Computed values

crystalline Si₃Ge (P-4m2) with 3.8×10²⁰ cm⁻³ of Te impurities at 3.12% Ge-site occupancy, ordered alloy, periodic dopants in charge state q = 0, undoped lattice parameters from r2SCAN, w/o SOC
functional: HSE06 on r2SCAN geometries
remark: not checked against measurements
spectral weight kept by the unfolded band (at the Fermi surface): 62 %
share of the band on Te (at the Fermi surface): 9.3 %
share of the band on the replaced atom before doping (at the Fermi surface): 1.1 %